VW2Si6 [C2/m] was studied in MACE-MPA-0 (machine-learned potential), where its B_0 equals 258 GPa.

Within DFT-PBEsol, the V_La^× defect in LaMnSi2 [Cmcm] (calculated in a cell of 32 atoms) is found to have a DOS within ~0.4 eV of E_F of 0.554 states/eV per atom, a degree of spin polarisation around E_F of -20.45 %, a cell spin magnetic moment of 14.03 μB and a maximum spin magnetic moment on a single atom of 1.808 μB.

Within AM05, Cl5IK2Re [I4mm] is found to have a maximum spin magnetic moment on a single atom of 2.318 μB.

The (111) facet of CaF2-type CoSi2 (film thickness 12.3 Å) was studied in DFT-PBEsol, where its DOS within ~0.2 eV of E_F equals 0.518 states/eV per atom.

Within DFT-PBE, the (0001) facet of trigonal Te (film thickness 5.9 Å) is found to have a γ_surf of 0.17 J/m^2.

Within DFT-PBE, Ge5Si5C2 [Pm] is found to have a calculated energy separation between the highest filled and lowest empty states of 0.000 eV.

Within DFT-r2SCAN, the (10-10) facet of MoN [P6_3/mmc] (film thickness 12.4 Å) is found to have a DOS within ~0.2 eV of E_F of 0.502 states/eV per atom.

The (11-20) surface of CdHgSe2 [P3m1] (6.6 Å film) was studied in DFT-PBE, where its γ_surf equals 0.18 J/m^2.